Calculated properties

Compound  Symmetry  System  Method  Remark  Result
cubic perovskite BaZrO3  -  +1.6% biaxial strain in (110), no Poisson relaxation  PET-OMAD-S (machine-learned potential)  -  energy relative to the unstrained cell 8.188 meV/atom; mean in-plane stress, positive in tension 5.376 GPa
ordered Cd0.1Zn0.9  Amm2  -0.75% (001) biaxial strain  DFT-r2SCAN  doubtful  energy relative to the unstrained cell 0.680 meV/atom
InGaS2  -  sheet, -0.5% biaxial strain in its plane  MACE-MPA-0 (machine-learned potential)  -  energy relative to the unstrained cell 0.409 meV/atom; mean in-plane stress, positive in tension -0.415 N/m
MnCoNi2  Pmmm  +1% strain applied along the [001] axis  CHGNet 0.3.0 (machine-learned potential)  -  energy relative to the unstrained cell 0.573 meV/atom; uniaxial stress, positive in tension 1.498 GPa
CSi7  R3  +1.6% biaxial strain in the (0001) plane, other dimensions held  Tersoff (force field)  -  energy relative to the unstrained cell 5.981 meV/atom; mean in-plane stress, positive in tension 3.736 GPa
MgZn2O3  Cmc21  uniaxial strain ∥ [010]: -3%, transverse dimensions constant  SevenNet-0 (machine-learned potential)  -  energy relative to the unstrained cell 6.534 meV/atom; uniaxial stress, positive in tension -5.692 GPa
ordered W0.5Mo0.5  Cmme  +3% biaxial strain in (100), no Poisson relaxation  CHGNet 0.3.0 (machine-learned potential)  -  energy relative to the unstrained cell 53.47 meV/atom; mean in-plane stress, positive in tension 15.87 GPa
MoSeTe  -  2D sheet, ε_yy = +1.5%, other strain components zero, y in-plane and ⊥ shortest lattice vector  revPBE  -  energy relative to the unstrained cell 1.925 meV/atom; uniaxial stress, positive in tension 1.305 N/m
ordered PbHf0.5Ti0.5O3  I4/m  -1.5% (001) biaxial strain  PET-OMat-S (machine-learned potential)  -  energy relative to the unstrained cell 5.234 meV/atom; mean in-plane stress, positive in tension -4.259 GPa
tetragonal HfO2  -  -2% strain applied along the [001] axis  DFT-PBEsol  -  energy relative to the unstrained cell 4.960 meV/atom; uniaxial stress, positive in tension -7.131 GPa
ordered Ga0.75Al0.125In0.125P  Pm  uniaxial strain ∥ [010]: +1.6%, transverse dimensions constant  CHGNet 0.3.0+D3(BJ) (machine-learned potential)  -  energy relative to the unstrained cell 1.700 meV/atom; uniaxial stress, positive in tension 1.655 GPa
Cs2MnTe2  Ibam  -1.5% uniaxial strain along [010]  MACE-MPA-0 (machine-learned potential)  -  energy relative to the unstrained cell 0.623 meV/atom; uniaxial stress, positive in tension -0.300 GPa
Ag3LiS2  Ibam  +1.5% uniaxial strain along [100]  CHGNet 0.3.0 (machine-learned potential)  doubtful: it relaxed to a cell whose proportions differ from the given one's by over 8%  energy relative to the unstrained cell 0.049 meV/atom; uniaxial stress, positive in tension 0.056 GPa
CoPdNi  P3m1  +3% biaxial strain in (11-20), no Poisson relaxation  EAM (force field)  -  energy relative to the unstrained cell 24.18 meV/atom; mean in-plane stress, positive in tension 9.756 GPa
NbP  I41md  +3% (110) biaxial strain  AM05  -  energy relative to the unstrained cell 36.53 meV/atom; mean in-plane stress, positive in tension 12.01 GPa
LuScTa2O8  Cm  -1% strain applied along the [100] axis  PET-MAD-S 1.6 (machine-learned potential)  -  energy relative to the unstrained cell 0.852 meV/atom; uniaxial stress, positive in tension -1.923 GPa
Cd2STe  P3m1  +2% biaxial strain in the (0001) plane  Stillinger-Weber (force field)  -  energy relative to the unstrained cell 6.815 meV/atom; mean in-plane stress, positive in tension 1.868 GPa
ordered Cd0.5Hg0.5Se0.5Te0.5  P3m1  -1% (0001) biaxial strain  DFT-r2SCAN  -  energy relative to the unstrained cell 1.508 meV/atom; mean in-plane stress, positive in tension -0.754 GPa
ordered Ge0.75Sn0.25  P-3m1  -0.8% (0001) biaxial strain  DFT-PBE  -  energy relative to the unstrained cell 1.543 meV/atom; mean in-plane stress, positive in tension -1.066 GPa
weberite-type Y3TaO7  C2221  -3% (001) biaxial strain  MACE-MPA-0 (machine-learned potential)  -  energy relative to the unstrained cell 17.66 meV/atom; mean in-plane stress, positive in tension -6.679 GPa
NiZn5O6  P3m1  +2% (0001) biaxial strain  CHGNet 0.3.0 (machine-learned potential)  -  energy relative to the unstrained cell 5.130 meV/atom; mean in-plane stress, positive in tension 3.172 GPa
ordered Sc0.5In0.5N  C2/m  +1% biaxial strain in (001), no Poisson relaxation  PET-MAD-S 1.6 (machine-learned potential)  -  energy relative to the unstrained cell 3.371 meV/atom; mean in-plane stress, positive in tension 4.441 GPa
Nb2WMoS8  P-6m2  +1% uniaxial strain along [11-20]  rev-vdW-DF2  -  energy relative to the unstrained cell 0.879 meV/atom; uniaxial stress, positive in tension 1.759 GPa
Ta2WGe6  C222  -3% strain applied along the [100] axis  MACE-MPA-0 (machine-learned potential)  -  energy relative to the unstrained cell 13.53 meV/atom; uniaxial stress, positive in tension -9.358 GPa